First-principles data

Q: What does HISS give for N on O's site next to a vacancy of O in monoclinic HfO2 in P21/c (on the O site with 3 Hf neighbours at a mean 2.08 Å and the O site with 3 Hf neighbours at a mean 2.08 Å, net spin 0 μB at charge +3 and 1 μB at charge +2, in a metastable form at charge +2) (remark: one charge is never the lowest (negative U); the host also self-traps holes; such values missed their lab check)?
A: The free-to-bound emission linewidth at 0 K (hole capture in charge state +2) is 0.53 eV.

Q: What does DD-r2SCAN give for the Cl–vacancy complex (Cl_{C}–V_{Si}) in 4H-SiC (at the h site of Si and the k site of C, spin moment 1 μB in charge state +2 and 2 μB in charge state +1) (remark: the spin is unsure; may be a broken-symmetry spin state; such values missed their lab check)?
A: The free-to-bound emission linewidth at 0 K (electron capture in charge state +2) is 0.31 eV and the free-to-bound emission linewidth at 0 K (hole capture in charge state +1) is 0.38 eV.